{"formula": "cubic zinc telluride", "case": "oxygen at an interstitial site (O_i), most stable configuration on the diffusion path", "xc": "DFT-PBEsol", "remark": "not checked against measurements", "triply degenerate eigenvalue of the elastic dipole tensor (q = -2, E_F = E_v, > 0 for dilatation of the crystal) [eV]": 1.7}
{"formula": "ferrite (iron)", "case": "rhenium substitutional (Re_Fe)", "xc": "RPBE", "remark": "this method missed its lab check", "principal value of the isotropic elastic dipole tensor, P (positive = expansive) [eV]": 6.2}
{"formula": "ZB gallium arsenide", "case": "rhodium replacing gallium (Rh_Ga), ground-state configuration in each charge state", "xc": "DFT (r2SCAN)", "triply degenerate eigenvalue of the elastic dipole tensor (q = -1, E_F = E_v, > 0 for dilatation of the crystal) [eV]": -0.3}
{"formula": "zincblende boron arsenide", "case": "tin replacing boron (Sn_B), ground-state configuration in each charge state", "xc": "hybrid DFT (HSE06)", "remark": "not checked against measurements", "principal value of the isotropic elastic dipole tensor, P, for q = 0 (positive = expansive) [eV]": 21.3}
{"formula": "cubic GaP", "case": "Tc on Ga's site, in its lowest form at each charge", "xc": "DFT (r2SCAN)", "remark": "not checked against measurements", "triply degenerate eigenvalue of the elastic dipole tensor (q = +1, E_F = E_v, > 0 for dilatation of the crystal) [eV]": 0.1}